[HSE12] Ga2SeS in P-6m2, Ge substituting for Ga (site 2 of 4), 1 in 24 (remark: doubtful): calculated widest gap in the density of states around E_F = 0.844 eV, total spin magnetic moment of the cell = 1 μB
[DFT-r2SCAN] tetragonal MgScCo4B4 in P4/mmm, no. 123, Zn_Mg defect, substituted fraction x = 1/4: average DOS within approximately ±0.4 eV of the Fermi level = 0.371 states/eV per atom
[PET-OMat-S (machine-learned potential)] tetragonal BaRhCoSn2 in P4/nmm, no. 129: mean atomic volume = 23.0 Å^3/atom
[DFT-r2SCAN] Ba3Al2GeSi, (100) film, about 11 Å thick (on the ordered crystal's own axes): E_vac − E_F = 2.93 eV